formula, system, theory, remark, excess normal force per unit width per face along the 7.17 Å cell edge (positive in tension) [N/m], excess stress per surface transverse to the 7.17 Å cell edge (positive values tensile) [N/m], absolute excess shear stress per surface along the 7.17 Å lattice vector [N/m]
vacuum-separated ZrO2 (111) slab containing 2 cation planes and constructed from the non-centrosymmetric orthorhombic structure (space group Pca2_1), "polar axis c, with 4 × (O replaced by 2 F) on each face per 46 Å² cell, faces named by its polarization as cut", r²SCAN+rVV10, "not checked against measurements; the film left that phase as it relaxed, and what it became depends on the search; the phase may yet survive in DFT", 0.28, -1.61, 0.08